First-principles data

bare TiN(100), reaction WF6 → WF6* (between the inhibitors) at a full inhibitor layer of butanethiol (bound by BuSH → C4H9S* + ½ H2; 5.6 per nm²), less one molecule per cell,, 1.78 nm² cell, gas at 10 Pa
functional: transition-state theory on r²SCAN+rVV10
remark: not checked against measurements; from a constrained structure, not a true saddle; the inhibitors move aside, over an unknown barrier; the reference layer relaxed to a lower form; the top may be a constrained point on the way into the layer; with estimated vibrations
Arrhenius activation energy for reaction from the adsorbed state (400 °C): 0.19 eV
log10 of the attempt frequency for reaction from the adsorbed state in s⁻¹ at 400 °C: 12.2
log10 k_fwd (k_fwd in s⁻¹, adsorbed reactant) at 400 °C: 10.8
log kb (base 10, backward reaction, s⁻¹) at 400 °C: 2.4
lg(rf / s⁻¹) per site, reverse reaction excluded, T = 400 °C: 2.8

amorphous SiO2 surface bearing 4.1 OH groups per nm², reaction O-H* + HfCl4 → O-HfCl3* + HCl at a full inhibitor layer of (dimethylamino)trimethylsilane (bound by SiMe3(NMe2) + H* → SiC3H9* + C2H7N; 2.8 per nm²), 1.45 nm² supercell, gas pressure 10 Pa
functional: transition-state theory on ωB97M-V//r²SCAN+rVV10
remark: not checked against measurements; one patch of a glass that a learned potential made; the slab has a lower form; with estimated vibrations
Arrhenius activation energy for reaction from the adsorbed state (250 °C): 1.04 eV
log10 k_fwd (k_fwd in s⁻¹, adsorbed reactant) at 250 °C: 1.6
log kb (base 10, backward reaction, s⁻¹) at 250 °C: 6.5
lg of the reactive collision probability at the surface at 250 °C: -10.0

a-Si3N4 with 4.3 NH2/nm² and 4.3 NH/nm², reaction NMe3 → C3H9N* (in which the surface's N-Si bond parts; NMe3 = trimethylamine), 1.16 nm² supercell, gas pressure 10 Pa
functional: transition-state theory on optB88-vdW//r²SCAN+rVV10
remark: r2SCAN+rVV10 missed its lab check on sticking probabilities; its edge-sharing tetrahedra may be unusually reactive; one patch of a glass that a learned potential made; the slab has a lower form
Arrhenius activation energy for reaction from the adsorbed state (250 °C): 1.28 eV
log10 k_fwd (k_fwd in s⁻¹, adsorbed reactant) at 250 °C: -1.2
lg(rf / s⁻¹) per site, reverse reaction excluded, T = 250 °C: -7.3

bare Ru(0001) surface, reaction CF3COOH → O2CCF3* + H*, 1.01 nm² supercell, gas pressure 10 Pa
functional: transition-state theory on rev-vdW-DF2//r²SCAN+rVV10
remark: this method missed its lab check on sticking probabilities
Arrhenius activation energy for reaction from the adsorbed state (250 °C): 0.38 eV
log10 k_fwd (k_fwd in s⁻¹, adsorbed reactant) at 250 °C: 10.6
log kb (base 10, backward reaction, s⁻¹) at 250 °C: 1.2
lg of the reactive collision probability at the surface at 250 °C: 0.0

bare W(110) surface, reaction Mo(PhEt)2 → C16H19Mo* + H* (by C-H scission; Mo(PhEt)2 = bis(ethylbenzene)molybdenum) at a full inhibitor layer of 3-hexyne (bound by hexyne → C6H9* + ½ H2; 3.4 per nm²), less one molecule per cell,, 1.48 nm² supercell, gas pressure 10 Pa
functional: transition-state theory on rev-vdW-DF2//r²SCAN+rVV10
remark: not checked against measurements; with estimated vibrations
Arrhenius activation energy for reaction from the adsorbed state (250 °C): 0.51 eV
log10 k_fwd (k_fwd in s⁻¹, adsorbed reactant) at 250 °C: 6.7
log kb (base 10, backward reaction, s⁻¹) at 250 °C: 3.9

a-Si2N2O surface with 1.7 NH2 nm⁻², 3.4 OH nm⁻² and 3.4 NH nm⁻², reaction O-H* + SiHCl3 → O-SiHCl2* + HCl, 1.18 nm² supercell, gas pressure 10 Pa
functional: transition-state theory on rev-vdW-DF2//r²SCAN+rVV10
remark: this method missed its lab check on sticking probabilities; includes a surface proton's move; its edge-sharing tetrahedra may be unusually reactive; one patch of a glass that a learned potential made; the slab has a lower form
Arrhenius activation energy for reaction from the adsorbed state (250 °C): 0.18 eV
log10 k_fwd (k_fwd in s⁻¹, adsorbed reactant) at 250 °C: 10.7

amorphous HfO2 surface bearing 6.7 OH groups per nm², reaction O-H* + SiH4 → O-SiH3* + H2, 1.19 nm² supercell, gas pressure 10 Pa
functional: transition-state theory on r²SCAN+rVV10
remark: this method missed its lab check on sticking probabilities; one patch of a glass that a learned potential made
Arrhenius activation energy for reaction from the adsorbed state (250 °C): 0.73 eV
log10 of the attempt frequency for reaction from the adsorbed state in s⁻¹ at 250 °C: 11.2
log10 k_fwd (k_fwd in s⁻¹, adsorbed reactant) at 250 °C: 4.2
log kb (base 10, backward reaction, s⁻¹) at 250 °C: 1.2
lg of the reactive collision probability at the surface at 250 °C: -7.3

bare Mo(110), reaction Ru(chd)(CO)3 → Ru(CO)3* + chd* (Ru(chd)(CO)3 = tricarbonyl(1,3-cyclohexadiene)ruthenium), 1.12 nm² cell, gas at 10 Pa
functional: transition-state theory on rev-vdW-DF2//r²SCAN+rVV10
remark: this method missed its lab check on sticking probabilities; from a constrained structure, not a true saddle; with estimated vibrations
Arrhenius activation energy for reaction from the adsorbed state (250 °C): 0.93 eV
log10 k_fwd (k_fwd in s⁻¹, adsorbed reactant) at 250 °C: 4.1
log kb (base 10, backward reaction, s⁻¹) at 250 °C: -0.6
lg of the reactive collision probability at the surface at 250 °C: 0.0